DFT results

- free-standing (001) slab of monoclinic (P21/c) Hf<sub>0.5</sub>Zr<sub>0.5</sub>O<sub>2</sub> with 6 cation layers, Hf–Zr plane-alternated film, 2×1 periodicity, bare, 2 La_Hf and 1 V_O per cell of area 53 Å², dopants in the middle layers: r²SCAN on r²SCAN+rVV10 geometries (remark: not checked against measurements) La doping energy ΔE with uptake of La<sub>2</sub>O<sub>3</sub> (hexagonal) and release of HfO<sub>2</sub> (monoclinic) 0.479 eV per La
- isolated slab with 6 metal-atom layers built from bulk antipolar Pbca HfO<sub>2</sub> in the (001) orientation, hkl for a 10.0 × 5.2 × 5.0 Å cell, bare, 2 × (Hf → La) and 1 V_O per 52 Å² cell, dopants mid-slab: r²SCAN+rVV10 (remark: not checked against measurements) La doping energy ΔE with uptake of La<sub>2</sub>O<sub>3</sub> (hexagonal) and release of HfO<sub>2</sub> (monoclinic) 0.657 eV per La, magnitude of the doping-induced change in the vacuum-level step 0.09 eV
- isolated slab with 6 metal-atom layers built from bulk antipolar Pbca ZrO<sub>2</sub> in the (001) orientation, clean film indexed on a 10.1 × 5.3 × 5.1 Å cell, 1 La_Zr with 1 interstitial H per 53 Å² surface supercell, dopants just beneath the outermost cation layer: r²SCAN on r²SCAN+rVV10 geometries (remark: not checked against measurements) doping reaction energy (reactants: H<sub>2</sub>O and hexagonal La<sub>2</sub>O<sub>3</sub>, by-product: monoclinic ZrO<sub>2</sub>) -0.701 eV per La, vacuum-level step change ΔΔE_vac (doped minus undoped, dopant side minus opposite side) 0.07 eV